Crystal, Symmetry, Functional, Elastic shear modulus [GPa], Young modulus [GPa], Poisson's coefficient ν, Crystal density [g/cm^3], Bulk modulus B [GPa], Universal anisotropy index A^U
Zr5Mn4Cu, #123, r2SCAN, 40.9, 106, 0.30, 6.57, 87.9, 0.87